Simulation summary

tetragonal erbium niobate (I-4m2, No. 119)
functional: DFT (PBEsol)
crystal density: 6.236 g/cm³
⟨d<sub>NN</sub>⟩: 2.005 Å
length of lattice vector a: 3.993 Å
lattice parameter c: 10.83 Å
mean distance d<sub>avg</sub> of the 6 nearest atoms from the Nb site: 1.996 Å

B<sub>5</sub>InN<sub>6</sub> (P-6m2)
functional: PBE+D3(BJ)
crystal density: 3.104 g/cm³
⟨d<sub>NN</sub>⟩: 1.628 Å
length of lattice vector a: 2.820 Å
lattice parameter c: 19.65 Å
mean distance d<sub>avg</sub> of the 3 nearest atoms from the In site: 1.628 Å

AlBaPt (P-6m2)
functional: DFT (PBEsol)
crystal density: 7.468 g/cm³
⟨d<sub>NN</sub>⟩: 2.828 Å
length of lattice vector a: 4.297 Å
lattice parameter c: 4.997 Å
mean distance d<sub>avg</sub> of the 3 nearest atoms from the Al site: 2.481 Å

Al<sub>2</sub>NbO<sub>6</sub>Sr (P4/mmm)
functional: DFT (PBE)
crystal density: 5.414 g/cm³
⟨d<sub>NN</sub>⟩: 1.982 Å
length of lattice vector a: 3.712 Å
lattice parameter c: 7.355 Å
mean distance d<sub>avg</sub> of the 12 nearest atoms from the Nb site: 2.502 Å

S<sub>6</sub>Sn<sub>2</sub>Zr (P-3m1)
functional: PBE+D3(BJ)
crystal density: 4.320 g/cm³
⟨d<sub>NN</sub>⟩: 2.573 Å
length of lattice vector a: 3.656 Å
lattice parameter c: 17.30 Å
mean distance d<sub>avg</sub> of the 6 nearest atoms from the Zr site: 2.562 Å

GaS (P6<sub>3</sub>/mmc), started as NiAs type
functional: r²SCAN+D3(BJ)
crystal density: 4.789 g/cm³
⟨d<sub>NN</sub>⟩: 2.610 Å
length of lattice vector a: 3.560 Å
lattice parameter c: 6.431 Å
shortest Ga nearest-neighbor distance: 2.610 Å
lab value: GaS (hexagonal, P63/mmc): density = 3.75 g/cm³

Ba2LaLi3O7 (Pmmm)
functional: DFT (PBEsol)
crystal density: 5.151 g/cm³
⟨d<sub>NN</sub>⟩: 2.112 Å
length of lattice vector a: 3.870 Å
cell length b: 3.901 Å
lattice parameter c: 11.67 Å
mean distance between the Li site and its first-shell neighbors: 1.968 Å

IrPtSi<sub>2</sub> (Pmm2)
functional: DFT (PBE)
crystal density: 12.88 g/cm³
⟨d<sub>NN</sub>⟩: 2.448 Å
length of lattice vector a: 3.067 Å
cell length b: 3.642 Å
lattice parameter c: 15.36 Å
mean distance d<sub>avg</sub> of the 12 nearest atoms from the Pt site: 2.784 Å